DFT results

With DFT-PBEsol, we obtain for tetragonal niobium monophosphide [I4_1md] (biaxial ε_∥ = -2%, (110) plane) a volume of 15 Å³ per atom.
With DFT-PBEsol, we obtain for monoclinic calcium zinc oxide CaZnO2 [C2/m] a Voigt–Reuss–Hill shear modulus of 61.61 GPa, a Young's modulus (Voigt–Reuss–Hill average) of 158.9 GPa, an isotropic Poisson ratio (VRH) of 0.289, a longitudinal acoustic velocity (polycrystalline average) of 6.536 km s⁻¹ and a transverse sound velocity v_t of the polycrystalline aggregate of 3.560 km s⁻¹.